Crystal, Space group, Functional, Result
PmAlH₆ (promethium aluminum hydride), R3̄m, r2SCAN, electron mass m* in the basal (ab) plane 0.24 m0; conduction-band effective mass along c 0.96 m0
Ag₂Pb₂US₆ (silver lead uranium sulfide), C2/m, r2SCAN+rVV10, heat of formation -0.75 eV per atom
Ba₄Fe₃O₁₀ (barium iron oxide), I4/mmm, r2SCAN+U, Ba-5d N(EF) per eV per Ba atom 0.004; Fe-3d N(EF) per eV per Fe atom 0.11; O-2p N(EF) per eV per O atom 0.16
Ba₃ZnRuIrO₉, P3̄m1, r2SCAN, NN Ru–O separation 1.90 Å; NN Ir–O separation 1.93 Å; NN Zn–O separation 2.08 Å; NN Ba–O separation 2.89 Å
CaMn(PO₄)₂, C2/m, HSE06, maximum absolute local magnetic moment on Mn (atomic-sphere integration) 2.57 μ_B
Ca₂PtZn₅ intermetallic, Cmcm, r2SCAN, bulk elastic modulus 67 GPa
La₄Ag₃Ga₂ intermetallic, P3̄m1, r2SCAN, Im ε_inter at ħω = 3 eV 9.2; Im ε_inter at ħω = 5 eV 5.2
Ba4AuS3, Pmmm, r2SCAN+rVV10, volume per atom 33.5 Å3/atom